Calculated properties

the aqueous cleavage of the Si-N bond of SiF2-NH in the ring SiF2NH(SiH2NH) (a cluster model of silicon nitride) by acid hydrolysis with H3O⁺ (3 further explicit waters, etchant at 1 mol/L, direct path with no adduct) was studied in ωB97M-V/SMD//B3LYP-D4 (remark: this method missed its lab check; rough, as its top isn't a saddle; ωB97M-V's Si-N barriers are far below those from measured etch rates), where its ΔG‡ at 25 °C (maximum rise in G from the reactants or any prior minimum) equals 40.3 kJ mol⁻¹, its log10(k_Eyring/s⁻¹) per bond at 25 °C with 1 mol/L etchant equals 5.7 and its log_10 of the per-bond second-order Eyring rate constant (M⁻¹ s⁻¹) at 25 °C in the dilute limit equals 5.7. the HF-assisted hydrolysis of the Ge–F bond of [GeF4-F]⁻ in aqueous solution (1 M etchant, 3 more waters treated explicitly, associative channel) was studied in LC-ωPBE-D3(BJ)/SMD//B3LYP-D4 (remark: this method missed its lab check), where its Δ‡G at 25 °C (greatest increase from the reactants or any preceding local minimum, counting those off the path) equals 70.9 kJ mol⁻¹ and its log10(k_Eyring/s⁻¹) per bond at 25 °C with 1 mol/L etchant equals 0.4. the aqueous cleavage of the Si-N bond of SiCl(OH)2-NHSiH3 (a cluster model of nitride with leftover Cl) by H3PO4 with H3O⁺ (3 additional explicit water molecules, 1 M preassociated etchant, associative pathway) was studied in LC-ωPBE-D3(BJ)/SMD//B3LYP-D4 (remark: this method missed its lab check; ωB97M-V's Si-N barriers are far below those from measured etch rates), where its ΔG‡ at 25 °C (maximum rise in G from the reactants or any prior minimum) equals 32.6 kJ mol⁻¹ and its base-10 logarithm of the per-bond Eyring rate in s⁻¹ at 25 °C and a pre-associated etchant concentration of 1 mol L⁻¹ equals 7.1. Within ωB97M-V/SMD//B3LYP-D4, hydrolysis of the Si–Ge bond in the SiGe cluster model SiH2(GeH3)-GeH3 by H2O in aqueous solution (microsolvated by 2 additional waters, in pure water, direct adduct-free channel) (remark: this method missed its lab check; rough, as its top isn't a saddle; ωB97M-V's barriers for Ge and SiGe are far above those from measured etch rates) is found to have a ΔG‡ at 25 °C (maximum rise in G from the reactants or any prior minimum) of 126.7 kJ mol⁻¹ and a per-bond log10 TST rate (rate in s⁻¹) in water alone at T = 25 °C of -9.4. acidic Si–Ge hydrolysis (cluster: Si(GeH3)2(OH)-GeH3, model for: SiGe, etchant: aq. H3O⁺) (microsolvated by 3 extra waters, 1 mol/L etchant, associative route, not the most favorable path found) was studied in r2SCAN-D4/SMD//B3LYP-D4 (remark: this method missed its lab check; probably too high, as the hydronium must stay beside the bond; ωB97M-V's barriers for Ge and SiGe are far above those from measured etch rates), where its ΔG‡ at 25 °C (maximum rise in G from the reactants or any prior minimum) equals 146.4 kJ mol⁻¹. Within PBE0-D3(BJ)/SMD//B3LYP-D4, F⁻ attack on the Si-Si bond of SiH3-SiH3 in aqueous solution (silicon cluster model) (6 extra explicit H2O, [etchant] = 1 M, direct, adduct-free alternative to the lowest pathway found) (remark: this method missed its lab check; rough, as a constrained structure stands in for a saddle) is found to have a ΔG‡ at 25 °C (maximum rise in G from the reactants or any prior minimum) of 104.2 kJ mol⁻¹. Within DLPNO-CCSD(T)/CBS//B3LYP-D4 plus ωB97M-V/SMD solvation, the aqueous-phase scission of the Si-C linkage by NH2O⁻ in the Si(OH)F2-CH3 cluster representing an organosilicate low-κ dielectric (1 M etchant, 3 more waters treated explicitly, associative channel) (remark: this method missed its lab check) is found to have a Δ‡G at 25 °C (greatest increase from the reactants or any preceding local minimum, counting those off the path) of 132.1 kJ mol⁻¹ and a log10(k_Eyring/s⁻¹) per bond at 25 °C with 1 mol/L etchant of -10.3. Within r2SCAN-D4/SMD//B3LYP-D4, the aqueous cleavage of the Zn-O bond of Zn(OH)(H2O)2-OIn(OH)2(H2O) (a cluster model of an oxide of In, Ga, Zn or Sn, such as IGZO or ITO) by acid hydrolysis with H3O⁺ (explicit solvation by 3 extra waters, 1 molar etchant, hydrolytic mechanism) (remark: this method missed its lab check; the metal has fewer neighbors than in many solids, so may react far more easily than its film; the metal may hold too few waters; ωB97M-V's barriers on metals are below measured ones; forms with a further bridge, which can be much lower, were left out) is found to have a ΔG‡ at 25 °C (maximum rise in G from the reactants or any prior minimum) of 22.0 kJ mol⁻¹ and a log10(k_Eyring/s⁻¹) per bond at 25 °C with 1 mol/L etchant of 8.9. Within ωB97M-V/C-PCM//B3LYP-D4, the cleavage of the In–N bond by HF in water for the In(OH)2(H2O)-NHIn(OH)2(H2O) cluster model of InN (explicit solvation by 3 further H2O, 1 mol dm⁻³ etchant, mechanism in which the metal first coordinates the new ligand) (remark: this method missed its lab check; the metal has fewer neighbors than in many solids, so may react far more easily than its film; the metal may hold too few waters; ωB97M-V's barriers on metals are below measured ones; forms with a further bridge, which can be much lower, were left out) is found to have a ΔG‡ at 25 °C (maximum rise in G from the reactants or any prior minimum) of 58.7 kJ mol⁻¹ and a log10(k_Eyring/s⁻¹) per bond at 25 °C with 1 mol/L etchant of 2.5. the aqueous cleavage of the Si-O bond of Si(OH)-O at a corner of the cube Si8O12, whose other corners bear H (a cluster model of SiO2) by HF2⁻ (3 further explicit waters, etchant at 1 mol/L, associative path) was studied in ωB97M-V/SMD//B3LYP-D4 (remark: this method missed its lab check), where its ΔG‡ at 25 °C (maximum rise in G from the reactants or any prior minimum) equals 51.9 kJ mol⁻¹, its log10(k_Eyring/s⁻¹) per bond at 25 °C with 1 mol/L etchant equals 3.7 and its log_10 of the per-bond second-order Eyring rate constant (M⁻¹ s⁻¹) at 25 °C in the dilute limit equals 3.7. the aqueous cleavage of the Hf-O bond of Hf(OH)3-OZr(OH)3 (a cluster model of doped or mixed HfO2) by HF (3 further explicit waters, etchant at 1 mol/L, an alternative to the lowest path found, a path on which the metal first binds the new group) was studied in LC-ωPBE-D3(BJ)/SMD//B3LYP-D4 (remark: this method missed its lab check; the metal has fewer neighbors than in many solids, so may react far more easily than its film; the metal may hold too few waters; ωB97M-V's barriers on metals are below measured ones; forms with a further bridge, which can be much lower, were left out), where its ΔG‡ at 25 °C (maximum rise in G from the reactants or any prior minimum) equals 51.9 kJ mol⁻¹. HF-facilitated water attack on cluster-modeled SiO2 (Si(OH)2F-OSi(OH)3) with Si-O bond rupture in an aqueous medium (1 M etchant, 3 more waters treated explicitly, associative channel) was studied in r2SCAN-D4/SMD//B3LYP-D4 (remark: this method missed its lab check), where its ΔG‡ at 25 °C (maximum rise in G from the reactants or any prior minimum) equals 49.0 kJ mol⁻¹ and its log10(k_Eyring/s⁻¹) per bond at 25 °C with 1 mol/L etchant equals 4.2.